First-principles data

Ti₂CAs [P6₃/mmc, #194] by DFT-r2SCAN => Ti 3d electron count per atom (filled states) 2.8, centre of gravity of the occupied Ti 3d states with respect to the Fermi energy -2.62 eV, C 2p electron count per atom (filled states) 3.4, centre of gravity of the occupied C 2p states with respect to the Fermi energy -3.39 eV, As 4s electron count per atom (filled states) 1.6, centre of gravity of the occupied As 4s states with respect to the Fermi energy -11.30 eV
Cs₆AuBr₂Cl₃ [C2/m, #12] by DFT-HSE06 => calculated smallest direct band-gap energy Eg,dir 4.12 eV, bandgap calculated with spin–orbit coupling (SOC) 3.97 eV, calculated min. direct gap (incl. SOC) 4.06 eV
ScZr₄Ti [P1̄, #2] by DFT-r2SCAN => Sc-3d N(EF) per eV per Sc atom 0.64, Zr-4d N(EF) per eV per Zr atom 0.66, Ti-3d N(EF) per eV per Ti atom 0.82
Sr₂Ag₂RuO₆ [C2/m, #12] by DFT-r2SCAN => site-projected magnetic moment of Ru 1.05 μB
Gd₄O₄(BO₃)Cl [P2₁/c, #14] by DFT-r2SCAN => absolute value of the nuclear quadrupole coupling constant of chlorine 5.87 MHz, maximum chlorine nuclear quadrupole resonance (NQR) frequency 2.95 MHz
olivine Mn₂GeS₄ by DFT-HSE06 => calculated energy gap 2.2 eV
Cs₂KCl₃ [P3̄m1, #164] by r2SCAN+rVV10 => ab-plane effective electron mass 0.42 m₀, effective electron mass in the c direction 0.45 m₀
TaPt₃Cu [C2/c, #15] by DFT-r2SCAN => unscreened free-carrier plasma energy ħω_p 3.66 eV, smallest principal value of unscreened ħω_p 2.80 eV, solar absorptance αs (opaque) 43 %, VLT (10 nm film) 17 %, width of the hyperbolic region 0.00 eV, mean interband ε″ (800–2500 nm) 38
MnTeSe₄ [C2/m, #12] by r2SCAN+rVV10 => log-log slope of magnetic moment versus volume 0.14, bulk modulus 29.3 GPa
SmCuSb2 [P4/nmm] by DFT-r2SCAN => mean atomic volume 24 Å³ per atom
KSF₅ [Pnma, #62] by DFT-r2SCAN => E(VB) − E(VB−1) 0.00 eV
Co₂PtTe₄ [Fd3̄m, #227] by DFT-r2SCAN => abs. cross section per particle volume (small sphere in water, 400–700 nm) 15 μm²/μm³, abs. cross section per particle volume (small sphere in water, 700–1350 nm) 6.3 μm²/μm³
Mo2NiPd6 [Fmmm] by DFT-r2SCAN => average spin moment ms per Ni site including the moments it induces 1.21 μB
CdSiN₂ [Pna2₁, #33] by r2SCAN shifted to the HSE06 gap => lowest photon energy with direct absorption coefficient α_dir ≥ 1 μm⁻¹ 3.79 eV, calculated absorption edge offset above Eg 0.99 eV, lowest photon energy with direct absorption coefficient α_dir ≥ 10 μm⁻¹ 4.45 eV, absorption coefficient at 589 nm from direct transitions 0.00 per μm, ideal solar cell efficiency for a 0.5 μm thick absorber with direct absorption only 0.3 %
Sc₃GeC [Cmcm, #63] by DFT-r2SCAN => electric field gradient Vzz at Ge 11.0 ×10²¹ V/m², asymmetry parameter η of the Ge EFG tensor 0.23, absolute value of the nuclear quadrupole coupling constant of germanium 52.1 MHz, maximum germanium nuclear quadrupole resonance (NQR) frequency 8.64 MHz, electric field gradient Vzz at C 0.25 ×10²¹ V/m², asymmetry parameter η of the C EFG tensor 0.38
CH₄N₄O₂ [Fdd2, #43] by r2SCAN+rVV10 => effective electron mass in the c direction 6.8 m₀, effective mass of electrons along the crystallographic b axis 7.0 m₀, effective electron mass in the a direction 10 m₀
Mn₃CoRu₂As₃ [Amm2, #38] by DFT-r2SCAN => As 4s electron count per atom (filled states) 1.6, centre of gravity of the occupied As 4s states with respect to the Fermi energy -12.85 eV, As 4p electron count per atom (filled states) 3.8, centre of gravity of the occupied As 4p states with respect to the Fermi energy -5.22 eV
Cs3AcNb2O8 [P-3m1] by DFT-HSE06 => calculated smallest direct band-gap energy Eg,dir 6.04 eV, bandgap calculated with spin–orbit coupling (SOC) 5.99 eV, calculated min. direct gap (incl. SOC) 6.00 eV
double perovskite Ba₂ScNbO₆ [Fm3̄m, #225] by DFT-r2SCAN => electric field gradient Vzz at Ba 0.00 ×10²¹ V/m², electric field gradient Vzz at Sc 0.00 ×10²¹ V/m², electric field gradient Vzz at Nb 0.00 ×10²¹ V/m², electric field gradient Vzz at O 0.23 ×10²¹ V/m², asymmetry parameter η of the O EFG tensor 0.00, absolute value of the nuclear quadrupole coupling constant of oxygen 0.140 MHz
Rb₂PdSb₂ [Cmcm, #63] by r2SCAN+rVV10 => electron DOS effective mass 2.2 m₀, effective conduction band density of states (300 K) 8.4e+19 cm^-3, energy offset of the second conduction band from the first 0.00 eV, hole effective mass mp* 1.5 m₀, m*_DOS,h 3.3 m₀, effective density of states at the valence band edge at 300 K 1.5e+20 cm^-3
CaYbI₄ [P2/m, #10] by DFT-HSE06 => calculated energy gap 3.0 eV
BaPmAgTe₃ [Cmcm, #63] by r2SCAN+rVV10 => hole effective mass along a 0.35 m₀, hole effective mass along the c axis 0.52 m₀, hole eff. mass (b direction) 0.76 m₀
CsNa₂MoF₆ [P2₁/c, #14] by r2SCAN+U => absolute difference between majority- and minority-spin VBM energies 3.14 eV, opposite-spin conduction band edge above the CBM 0.10 eV
C₁₆H₁₅BrCl₃NO₂ [P1̄, #2] by r2SCAN+rVV10 => N 2p electron count per atom (filled states) 3.5, occupied N 2p band centre relative to the VBM -5.97 eV, Br 4p electron count per atom (filled states) 5.0, occupied Br 4p band centre relative to the VBM -2.76 eV, Cl 3p electron count per atom (filled states) 5.1, occupied Cl 3p band centre relative to the VBM -3.83 eV
NiCrTe2 [P21/c] by r2SCAN+rVV10 => Te 5p electron count per atom (filled states) 4.3, centre of gravity of the occupied Te 5p states with respect to the Fermi energy -3.50 eV
Y₃Au₂In₄ [C2/m, #12] by DFT-r2SCAN => In 5p electron count per atom (filled states) 2.4, centre of gravity of the occupied In 5p states with respect to the Fermi energy -2.88 eV
TiRh₅Ga₄ [P4/mmm, #123] by DFT-r2SCAN => modulus of rigidity 84.2 GPa, Young's modulus 223 GPa, Poisson's ratio σ 0.32, theoretical density 10.1 g/cm3, bulk modulus 211 GPa, universal anisotropy index (5G_V/GR + KV/KR − 6) 0.11
BaSrCuO₃ [Imm2, #44] by DFT-r2SCAN => hole eff. mass (b direction) 0.25 m₀
Ba5Cu2S6 [Pbam] by r2SCAN+rVV10 => ΔHf -1.8 eV per atom
Mn₂Ni₉As [P4/mmm, #123] by DFT-r2SCAN => modulus of rigidity 90.0 GPa, Young's modulus 233 GPa, Poisson's ratio σ 0.29, theoretical density 8.81 g/cm3, bulk modulus 189 GPa, universal anisotropy index (5G_V/GR + KV/KR − 6) 0.75
Sr5V3O12F [P63/m] by DFT-r2SCAN => electron DOS effective mass 20 m₀, effective conduction band density of states (300 K) 2.2e+21 cm^-3, energy offset of the second conduction band from the first 0.00 eV, hole effective mass mp* 34 m₀, m*_DOS,h 18 m₀, effective density of states at the valence band edge at 300 K 2e+21 cm^-3
Mn3Fe2RhAs3 [Amm2] by DFT-r2SCAN (remark: metallic, and in good metals electrons carry most of the heat) => bulk-to-shear modulus ratio 2.37, longitudinal elastic wave velocity (vl) 5.15 km/s, shear sound velocity 2.68 km/s, Debye sound velocity vD 3.00 km/s, θ_Debye 371 K, amorphous limit of the lattice thermal conductivity 1.0 W/m-K